First-principles data

## Sc<sub>8</sub>SiTe<sub>4</sub>Se<sub>3</sub> (#166)
r2SCAN meta-GGA results
electron occupation of the 3d subshell per scandium atom: 1.9
mean energy of the filled scandium 3d states measured from the Fermi level: -2.84 eV
electron occupation of the 3p subshell per silicon atom: 3.4
mean energy of the filled silicon 3p states measured from the Fermi level: -2.46 eV
electron occupation of the 5s subshell per tellurium atom: 1.7
mean energy of the filled tellurium 5s states measured from the Fermi level: -12.51 eV

## CaPd2Au (R-3m)
r2SCAN meta-GGA results
electron occupation of the 4d subshell per palladium atom: 9.5
mean energy of the filled palladium 4d states measured from the Fermi level: -2.54 eV
electron occupation of the 5d subshell per gold atom: 9.8
mean energy of the filled gold 5d states measured from the Fermi level: -4.50 eV

## Mg<sub>2</sub>Ag<sub>7</sub>Sn<sub>2</sub>Sb (magnesium silver tin antimonide) (#65)
r2SCAN meta-GGA results
electron occupation of the 5s subshell per antimony atom: 1.8
mean energy of the filled antimony 5s states measured from the Fermi level: -9.46 eV
electron occupation of the 5p subshell per antimony atom: 3.9
mean energy of the filled antimony 5p states measured from the Fermi level: -3.44 eV

## Sc4NiC2 (Cmcm)
r2SCAN meta-GGA results
electron occupation of the 3d subshell per scandium atom: 1.8
mean energy of the filled scandium 3d states measured from the Fermi level: -1.98 eV
electron occupation of the 3d subshell per nickel atom: 8.9
mean energy of the filled nickel 3d states measured from the Fermi level: -1.92 eV
electron occupation of the 2p subshell per carbon atom: 3.5
mean energy of the filled carbon 2p states measured from the Fermi level: -2.02 eV

## KSb<sub>4</sub>F<sub>13</sub> (#82)
r2SCAN meta-GGA results
electron occupation of the 3p subshell per potassium atom: 6.0
occupied K 3p band centre relative to the VBM: -10.49 eV
electron occupation of the 5s subshell per antimony atom: 1.7
occupied Sb 5s band centre relative to the VBM: -4.81 eV
electron occupation of the 5p subshell per antimony atom: 1.1
occupied Sb 5p band centre relative to the VBM: -3.52 eV

## intermetallic La<sub>2</sub>PdPt (#166)
r2SCAN meta-GGA results
electron occupation of the 5d subshell per platinum atom: 8.9
mean energy of the filled platinum 5d states measured from the Fermi level: -3.59 eV

## Na2MnGa2O6 (C2/m)
r²SCAN+U results
electron occupation of the 2p subshell per oxygen atom: 5.0
occupied O 2p band centre relative to the VBM: -2.09 eV

## GaTaBr6 (C2/m)
r²SCAN+rVV10 results
electron occupation of the 4s subshell per gallium atom: 1.9
occupied Ga 4s band centre relative to the VBM: -3.65 eV
electron occupation of the 4p subshell per gallium atom: 1.0
electron occupation of the 5d subshell per tantalum atom: 3.4
electron occupation of the 4p subshell per bromine atom: 5.2
occupied Br 4p band centre relative to the VBM: -3.11 eV

## LaCo<sub>2</sub>AlC (lanthanum cobalt aluminum carbide) (#63)
r2SCAN meta-GGA results
electron occupation of the 3p subshell per aluminum atom: 2.3
mean energy of the filled aluminum 3p states measured from the Fermi level: -2.47 eV
electron occupation of the 2p subshell per carbon atom: 3.1
mean energy of the filled carbon 2p states measured from the Fermi level: -3.58 eV

## intermetallic Sr<sub>3</sub>Pd<sub>6</sub>Al<sub>2</sub> (#229)
r2SCAN meta-GGA results
electron occupation of the 4d subshell per palladium atom: 9.5
mean energy of the filled palladium 4d states measured from the Fermi level: -2.98 eV
electron occupation of the 3p subshell per aluminum atom: 2.2
mean energy of the filled aluminum 3p states measured from the Fermi level: -2.94 eV

## RaAu<sub>2</sub>O<sub>4</sub> (radium gold oxide) (#88)
r2SCAN meta-GGA results
electron occupation of the 5d subshell per gold atom: 8.8
occupied Au 5d band centre relative to the VBM: -4.02 eV
electron occupation of the 2p subshell per oxygen atom: 5.0
occupied O 2p band centre relative to the VBM: -2.96 eV

## intermetallic Pd<sub>6</sub>AuIn<sub>2</sub> (#12)
r2SCAN meta-GGA results
electron occupation of the 5p subshell per indium atom: 2.0
mean energy of the filled indium 5p states measured from the Fermi level: -3.69 eV

## NiMnPdS<sub>4</sub> (nickel manganese palladium sulfide) (#74)
r2SCAN meta-GGA results
electron occupation of the 3p subshell per sulfur atom: 4.6
mean energy of the filled sulfur 3p states measured from the Fermi level: -4.27 eV

## Lu<sub>11</sub>Y<sub>5</sub>O<sub>24</sub> (lutetium yttrium oxide) (#5)
r2SCAN meta-GGA results
electron occupation of the 2p subshell per oxygen atom: 4.9
occupied O 2p band centre relative to the VBM: -1.89 eV

## intermetallic Sr<sub>4</sub>NiGa<sub>3</sub> (#25)
r2SCAN meta-GGA results
electron occupation of the 3d subshell per nickel atom: 9.1
mean energy of the filled nickel 3d states measured from the Fermi level: -1.46 eV
electron occupation of the 4s subshell per gallium atom: 1.4
mean energy of the filled gallium 4s states measured from the Fermi level: -5.97 eV
electron occupation of the 4p subshell per gallium atom: 2.9
mean energy of the filled gallium 4p states measured from the Fermi level: -1.52 eV

## intermetallic Sr<sub>2</sub>Mg<sub>6</sub>IrPt (#225)
r2SCAN meta-GGA results
electron occupation of the 5d subshell per iridium atom: 8.9
mean energy of the filled iridium 5d states measured from the Fermi level: -2.43 eV
electron occupation of the 5d subshell per platinum atom: 9.6
mean energy of the filled platinum 5d states measured from the Fermi level: -3.58 eV

## EuSnP (europium tin phosphide) (#129)
r²SCAN+rVV10 results
electron occupation of the 3p subshell per phosphorus atom: 3.8
mean energy of the filled phosphorus 3p states measured from the Fermi level: -2.55 eV

## LaPdCuSn2 (P21/m)
r2SCAN meta-GGA results
electron occupation of the 5d subshell per lanthanum atom: 2.1
mean energy of the filled lanthanum 5d states measured from the Fermi level: -2.20 eV
electron occupation of the 4f subshell per lanthanum atom: 0.2
mean energy of the filled lanthanum 4f states measured from the Fermi level: -1.58 eV
electron occupation of the 4d subshell per palladium atom: 9.3
mean energy of the filled palladium 4d states measured from the Fermi level: -3.53 eV

## W<sub>2</sub>Cr<sub>3</sub>Si (tungsten chromium silicide) (#166)
r2SCAN meta-GGA results
electron occupation of the 5d subshell per tungsten atom: 5.0
mean energy of the filled tungsten 5d states measured from the Fermi level: -3.00 eV
electron occupation of the 3d subshell per chromium atom: 5.2
mean energy of the filled chromium 3d states measured from the Fermi level: -2.61 eV
electron occupation of the 3p subshell per silicon atom: 2.9
mean energy of the filled silicon 3p states measured from the Fermi level: -4.84 eV

## Rb4CaNp3O12 (Im-3m)
r²SCAN+U results
electron occupation of the 2p subshell per oxygen atom: 4.7
occupied O 2p band centre relative to the VBM: -1.84 eV

## SnBiSb2 (R-3m)
r²SCAN+rVV10 results
electron occupation of the 6p subshell per bismuth atom: 2.9
mean energy of the filled bismuth 6p states measured from the Fermi level: -3.16 eV
electron occupation of the 5s subshell per antimony atom: 1.7
mean energy of the filled antimony 5s states measured from the Fermi level: -9.05 eV
electron occupation of the 5p subshell per antimony atom: 3.3
mean energy of the filled antimony 5p states measured from the Fermi level: -2.75 eV

## ScMnRhPt (F-43m)
r2SCAN meta-GGA results
electron occupation of the 5d subshell per platinum atom: 9.0
mean energy of the filled platinum 5d states measured from the Fermi level: -4.08 eV

## intermetallic FeRhAl<sub>2</sub> (#123)
r2SCAN meta-GGA results
electron occupation of the 3d subshell per iron atom: 6.9
mean energy of the filled iron 3d states measured from the Fermi level: -2.32 eV
electron occupation of the 4d subshell per rhodium atom: 8.5
mean energy of the filled rhodium 4d states measured from the Fermi level: -3.31 eV
electron occupation of the 3p subshell per aluminum atom: 2.2
mean energy of the filled aluminum 3p states measured from the Fermi level: -4.25 eV

## intermetallic TiNi<sub>14</sub>Zn (#123)
r2SCAN meta-GGA results
electron occupation of the 3d subshell per titanium atom: 3.0
mean energy of the filled titanium 3d states measured from the Fermi level: -2.80 eV
electron occupation of the 3d subshell per nickel atom: 8.8
mean energy of the filled nickel 3d states measured from the Fermi level: -2.23 eV
electron occupation of the 3d subshell per zinc atom: 10
mean energy of the filled zinc 3d states measured from the Fermi level: -7.32 eV

## Am<sub>3</sub>Si<sub>4</sub> (americium silicide) (#71)
r2SCAN meta-GGA results
electron occupation of the 6d subshell per americium atom: 2.1
mean energy of the filled americium 6d states measured from the Fermi level: -2.87 eV
electron occupation of the 5f subshell per americium atom: 6.6
mean energy of the filled americium 5f states measured from the Fermi level: -0.71 eV
electron occupation of the 3p subshell per silicon atom: 2.7
mean energy of the filled silicon 3p states measured from the Fermi level: -3.41 eV

## LaTi<sub>6</sub>O<sub>12</sub> (lanthanum titanium oxide) (#8)
r²SCAN+U results
electron occupation of the 5d subshell per lanthanum atom: 1.0
occupied La 5d band centre relative to the VBM: -5.48 eV
electron occupation of the 4f subshell per lanthanum atom: 0.2
occupied La 4f band centre relative to the VBM: -4.45 eV
electron occupation of the 3d subshell per titanium atom: 2.0
occupied Ti 3d band centre relative to the VBM: -4.87 eV

## Rh<sub>2</sub>Ge<sub>3</sub> (rhodium germanide) (#12)
r2SCAN meta-GGA results
electron occupation of the 4d subshell per rhodium atom: 8.4
mean energy of the filled rhodium 4d states measured from the Fermi level: -2.98 eV
electron occupation of the 4s subshell per germanium atom: 1.5
mean energy of the filled germanium 4s states measured from the Fermi level: -8.68 eV
electron occupation of the 4p subshell per germanium atom: 2.5
mean energy of the filled germanium 4p states measured from the Fermi level: -3.65 eV

## Cs<sub>4</sub>CdU<sub>3</sub>O<sub>12</sub> (cesium cadmium uranium oxide) (#229)
r2SCAN meta-GGA results
electron occupation of the 5f subshell per uranium atom: 2.5
occupied U 5f band centre relative to the VBM: -1.77 eV
electron occupation of the 2p subshell per oxygen atom: 4.7
occupied O 2p band centre relative to the VBM: -1.84 eV

## alpha-FASI (#38)
r2SCAN meta-GGA results
electron occupation of the 5s subshell per tin atom: 1.9
occupied Sn 5s band centre relative to the VBM: -6.34 eV
electron occupation of the 5p subshell per tin atom: 1.4
occupied Sn 5p band centre relative to the VBM: -3.43 eV
electron occupation of the 2p subshell per carbon atom: 2.2
occupied C 2p band centre relative to the VBM: -8.45 eV

## Co<sub>2</sub>ZrSiB (#107)
r2SCAN meta-GGA results
electron occupation of the 2p subshell per boron atom: 2.7
mean energy of the filled boron 2p states measured from the Fermi level: -3.86 eV

## Fe2Co3Pt4 (C2/m)
r2SCAN meta-GGA results
electron occupation of the 3d subshell per iron atom: 6.5
mean energy of the filled iron 3d states measured from the Fermi level: -3.57 eV
electron occupation of the 3d subshell per cobalt atom: 7.7
mean energy of the filled cobalt 3d states measured from the Fermi level: -2.67 eV
electron occupation of the 5d subshell per platinum atom: 9.0
mean energy of the filled platinum 5d states measured from the Fermi level: -3.86 eV

## Li2Ga3VO8 (P1)
r2SCAN meta-GGA results
electron occupation of the 4s subshell per gallium atom: 0.5
occupied Ga 4s band centre relative to the VBM: -5.08 eV
electron occupation of the 4p subshell per gallium atom: 0.8
occupied Ga 4p band centre relative to the VBM: -3.07 eV
electron occupation of the 3d subshell per vanadium atom: 2.9
occupied V 3d band centre relative to the VBM: -3.88 eV